Computed values

formula & method & remark & induced surface stress [N/m] \\
\hline
zinc-blende SiC(111) with CN bound to its C face (strain −1%) & VASP (PBE) & counted from the hydrogen-terminated face & -2.96 \\